DFT results

At the GGA-PBEsol level, C40 VSi2 (biaxially strained by +1% in the (11-20) plane) shows a density of states within about 0.2 eV of the Fermi energy of 0.602 states/eV per atom, a strain energy per atom of 3.730 meV per atom and an average in-plane stress (tensile positive) of 4.625 GPa.